The reaction Nb-O + CH3OH → Nb-OCH3 + H-O of one molecule with one Nb-O bond in amorphous phase of Nb2O5 (for one 3.39 Å Nb–O bond chosen for its low-energy transition state, attacked Nb coordinated by 5 O, leaving O by 2 Nb, Nb–O–Nb angles 113° and 134° to that bond) was studied in r²SCAN+rVV10 (remark: a learned potential made the glass; other bonds change too; the attacked bond doesn't fully break; counted from a lower form of the glass), where its ΔZPE of reaction (vs. free molecule + bare glass) equals 0.09 eV.

The reaction Si-H* + Ti(NMe2)4 → Si-Ti(NMe2)3* + HNMe2 (ligand exchange on a hydrogen-ended surface) on H/Si(110) at a coverage of one H on each first-layer Si (calculated in a cell of 1.25 square nanometers) was studied in r²SCAN+rVV10, where its ZPE(separated products) − ZPE(separated reactants) equals 0.10 eV.

Within r²SCAN+rVV10, the ligand transfer F* + AlCl(CH3)2 → CH3* + AlFCl(CH3), which hands CH3 to a top In atom (originally bonded to 3 O and 3 F; already with 2 CH3 in place of as many F; already 2.7 Å from its original site) on In2O3(111) (bixbyite, Ia-3, fluorinated surface, 3.4 F/nm²) (simulation cell with a 1.78 nm² cross-section parallel to the surface) (remark: other bonds change too) is found to have a ΔE_ZPE for the reaction, from isolated reactants to isolated products of 0.02 eV.

The etch step *TiCl + HCl(g) → *TiCl-Cl + H (on 1 O) (HCl splitting its H-Cl bond; once the site has reacted with 1 HCl) on pristine (001) facet of anatase TiO2 (simulation cell with a 1.28 nm² cross-section parallel to the surface) was studied in r²SCAN+rVV10 (remark: other bonds change too; the product isn't quite the equation's; the surface is metastable, as it has a lower form), where its difference in zero-point vibrational energy between the product and the separated reactants equals 0.10 eV.

The etch step *GaCl2 + Cl2(g) → *GaCl2-Cl + Cl (on 1 P), where Cl is shared with Ga (Cl2 splitting its Cl-Cl bond; once the site has reacted with 2 Cl2) on bare (110) surface of GaP (computational cell spanning 1.25 nm² in the surface plane) was studied in r²SCAN+rVV10, where its zero-point energy difference, product minus isolated reactants equals 0.02 eV.

Within r²SCAN+rVV10, the etch step (*NH)2(*O)SiF + H2O(g) → (*NH)2SiF(OH) + *OH (H2O breaking the Si-O back bond) on amorphous Si2N2O surface with 1.7 NH2/nm², 3.4 OH/nm² and 3.4 NH/nm² (reactant geometry at the Si center: r(Si-F) = 1.59 Å, r(Si-O) = 1.64 Å, r(Si-N) = 1.69, 1.71 Å, the 1.64 Å bond dissociates, in-plane cell area 1.18 nm²) (remark: its edge-sharing tetrahedra may be unusually reactive; one patch of a glass that a learned potential made; one site of one small amorphous model; the surface is metastable, as it has a lower form) is found to have a zero-point energy difference, product minus isolated reactants of 0.08 eV.

The reaction La-O + HBr → La-Br + H-O of one molecule with one La-O bond in amorphous phase of LaAlO3 (one reaction site selected for a low transition state, bond length 2.45 Å, 7 O on the attacked La, 1 Al and 2 La on the leaving O, angles to that bond at O of 96° and 122°) was studied in r²SCAN+rVV10 (remark: a learned potential made the glass; other bonds change too; the molecule falls apart with no barrier; the attacked bond doesn't fully break; includes a lasting rearrangement of the glass), where its ΔZPE of reaction (vs. free molecule + bare glass) equals 0.16 eV.

The reaction O-H* + (O)2TiCl2* → (O)3TiCl* + HCl (later ligand exchange; following O-H* + TiCl4 → O-TiCl3* + HCl and then O-H* + O-TiCl3* → (O)2TiCl2* + HCl; the grafted Ti is bonded to two O and one OH of the surface) on hydroxylated α-Al2O3 substrate, (0001) face, bridging OH site density 15.3 nm⁻² (cell cross-section 1.37 nm² parallel to the surface) was studied in r²SCAN+rVV10, where its ZPE(separated products) − ZPE(initial state) equals -0.16 eV.

Within r²SCAN+rVV10, the reaction OH* + phenol → OPh* + H2O (surface group's replacement) on hydroxylated ZnO (wurtzite) (0001), 5.6 bridging OH/nm^2 (cell cross-section 1.08 nm² parallel to the surface) (remark: the polar slab has an unscreened field; the product isn't quite the equation's) is found to have a change in zero-point energy from the separated reactants to the separated products of -0.05 eV.

The etch step *Zr + *OH + HCl(g) + H2O(g) → *Zr-Cl + H2O(g) + H2O(g) (HCl turning OH into H2O, with H2O as the proton's relay) on monoclinic-phase ZrO2(001) hydroxylated to 7.5 bridging OH per nm² (computational cell spanning 1.07 nm² in the surface plane) was studied in r²SCAN+rVV10, where its ZPE(separated products) − ZPE(separated reactants) equals 0.05 eV.

Within r²SCAN+rVV10, the etch step Cl2(g) → 2 Cl (each on 1 Ge) (Cl2 breaking its Cl-Cl bond) on bare Ge(111), with adatoms and rest atoms (2×2) (computational cell spanning 1.66 nm² in the surface plane) is found to have a zero-point energy difference, product minus isolated reactants of 0.03 eV.

The ligand transfer F* + BCl3 → Cl* + BFCl2, which hands Cl to a top Al atom (originally bonded to 5 F; already with 1 Cl in place of as many F) on 5-coordinate surface site on α-AlF3(01-12) (simulation cell with a 1.92 nm² cross-section parallel to the surface) was studied in r²SCAN+rVV10 (remark: other bonds change too; the ligand ends on another atom), where its ΔE_ZPE for the reaction, from isolated reactants to isolated products equals 0.01 eV.

The reaction Si2H6(g) → SiH3* + SiH3* (dissociative adsorption; SiH3 goes to the N rest atom and SiH3 to the Al adatom) at an adatom and the nearest rest atom (bare Al and bare N) on clean AlN(000-1)-2×2 with Al adatoms (1.00 nm² cell) was studied in r²SCAN+rVV10, where its zero-point vibrational contribution to the energy of reaction, with the separated reactants as the zero of energy and the product as the final state equals 0.04 eV.

The etch step (*O)3Si(OH) + HF(g) + NH3(g) → (*O)2SiF(OH) + *OH + NH3(g) (HF breaking the Si-O back bond, with NH3 as the proton's relay) on a-SiO2 (1.4 free OH nm⁻²) (Si site with initial Si-O bond lengths of 1.62, 1.63, 1.65 and 1.66 Å, cleavage of the 1.66 Å bond, 1.45 nm² surface cell) was studied in r²SCAN+rVV10 (remark: one patch of a glass that a learned potential made; one site of one small amorphous model; other bonds change too; the surface is metastable, as it has a lower form), where its ZPE(separated products) − ZPE(separated reactants) equals 0.12 eV.

The etch step *YF + HF(g) → *YF-F + H (on 1 O), where F is shared with Y and Y (HF splitting its H-F bond) on fluorinated (111) facet of bixbyite-phase Y2O3 with 3.1 bridge-bonded F per nm² (at a site with one Y that starts bonded to O at 2.21, O at 2.27, O at 2.30, O at 2.32, O at 2.34 and F at 2.40 Å, 1.94 nm² cell) was studied in r²SCAN+rVV10, where its zero-point energy difference, product minus isolated reactants equals 0.11 eV.

Within r²SCAN+rVV10, the reaction C2H4(g) → C2H4* (addition to dangling bonds; one C atom bonds to each site) at two top atoms that face each other across a trough (bare Si and bare C) on 4H-polytype SiC(11-20) otherwise covered by H (cell cross-section 1.07 nm² parallel to the surface) is found to have a zero-point vibrational contribution to the energy of reaction, with the separated reactants as the zero of energy and the product as the final state of 0.19 eV.

Within r²SCAN+rVV10, the ligand transfer F* + SiF2Cl2 → Cl* + SiF3Cl, which hands Cl to a top Hf atom (originally bonded to 5 F and 3 O) on fluorinated monoclinic HfO2(-111), with 18.3 F per nm² (1.31 nm² cell) (remark: other bonds change too; the product has a lower form; the starting site has a lower form; the surface is metastable, as it has a lower form) is found to have a ΔE_ZPE for the reaction, from isolated reactants to isolated products of 0.01 eV.